DFT results

Q: What does PBE+D3 give for the (110) beta-SrSi2 surface (4.7 Å film)?
A: The work function is 3.03 eV.

Q: What does LDA give for a (100) thin film of SnSb (about 9 Å thick, with Pb for the outermost Sn)?
A: The work function is 4.30 eV.

Q: What does PBE give for a (010) thin film of Ta2O5 (about 13 Å thick, with S for the outermost O)?
A: The work function is 4.32 eV.

Q: What does r2SCAN give for a (101) thin film of Al2Cu (about 10 Å thick, with Pt for the outermost Cu)?
A: The work function is 4.69 eV.

Task: estimate the PBEsol result for the (001) MoP4 surface [No. 15] (10.8 Å film).
Answer: work function 4.90 eV

Q: What does LDA give for the (11-20) ZrTiN2 surface [No. 187] (6.2 Å film)?
A: The work function is 3.75 eV.

Q: What does r2SCAN+rVV10+SOC give for the (100) PtRu2GaAl2 surface [No. 65] (4.2 Å film)?
A: The work function is 4.92 eV.

Task: estimate the LDA result for the (111) surface of L12 MnPt3 [Pm-3m] (6.7 Å film).
Answer: work function 5.67 eV

Q: What does LDA give for the (110) LaTiSi2 surface [No. 31] (10.1 Å film)?
A: The work function is 3.51 eV.

Q: What does PBE+D3(BJ) give for a sheet of HfSnSe2Te2 [Pm] (1 layer) (remark: doubtful)?
A: The work function is 5.23 eV.

Q: What does r2SCAN+D3(BJ) give for the (110) surface of CaAl2C2 [P2/m] (10.0 Å film)?
A: The work function is 3.34 eV.

Task: estimate the PBE result for a 2D form of WMoO6 [No. 38] (2 layers) (remark: doubtful).
Answer: work function 8.00 eV

Q: What does PBEsol give for the (110) Co2FeAl surface [No. 225] (4.0 Å film)?
A: The work function is 4.80 eV.

In experiments on NiSi2 (Fm-3m), the work function is 5.03 eV.
Q: What does LDA give for the (111) NiSi2 surface [No. 225] (12.6 Å film)?
A: The work function is 4.75 eV.

Q: What does PBE give for the (11-20) Al3N2As surface [No. 156] (9.8 Å film)?
A: The work function is 3.75 eV.

Q: What does r2SCAN give for the (010) Pd2GeSi surface [No. 26] (12.6 Å film)?
A: The work function is 4.33 eV.

Experimentally, Rh (fcc, Fm-3m) has a work function of 4.98 eV (298 K).
Q: What does PBEsol give for the (10-11) hcp Rh surface (10.3 Å film)?
A: The work function is 5.22 eV.

Q: What does LDA give for the (10-10) HfZr2N3 surface [No. 164] (11.1 Å film)?
A: The work function is 4.01 eV.

Task: estimate the r2SCAN result for Vac_Ge^× (5-fold site) in a sheet of Ge2SSe (36-atom cell).
Answer: work function 4.85 eV

Task: estimate the PBE result for the (001) surface of MgZn2O3 [Immm] (4.5 Å film).
Answer: work function 5.20 eV

Q: What does PBE give for the (010) FeSb2 surface [No. 58] (9.6 Å film) (remark: doubtful)?
A: The work function is 4.62 eV.

Measurements on Al (phase not stated) find a work function of 4.3 eV (typical value, very clean surface).
Task: estimate the LDA result for the (0001) dhcp Al surface [No. 194] (11.8 Å film).
Answer: work function 4.40 eV

Task: estimate the PBEsol result for the (001) GaAl2 surface [No. 15] (9.2 Å film).
Answer: work function 4.06 eV

Measurements on HfN (Fm-3m) find a work function of 3.7 eV.
Q: What does PBE give for the (001) surface of rock-salt HfN [Fm-3m] (6.8 Å film)?
A: The work function is 2.24 eV.